DFT results

## Cu2HgSnTe2S2 (Fmm2), at 300 K
r2SCAN+rVV10 results
cubic force at classical thermal amplitudes (% of harmonic): 24
four-phonon percentage of the total scattering rate of heat-carrying phonons: 30
wave-like tunneling share of κL in percent: 8

## tetragonal ordered ZnTe0.5Se0.5 (P-4m2), at 300 kelvin
r2SCAN+rVV10 results
cubic force at classical thermal amplitudes (% of harmonic): 21
four-phonon percentage of the total scattering rate of heat-carrying phonons: 17
wave-like tunneling share of κL in percent: 0.00